First-principles data

* HfGe (space group Cmcm): MS-PBEl (remark: doubtful: it includes the strain energy of another functional's geometry) E$_{form}$ -0.69 eV atom⁻¹
* NbPd$_{2}$, film, in (010) orientation,, about 10 Å thick: mBEEF work function 4.37 eV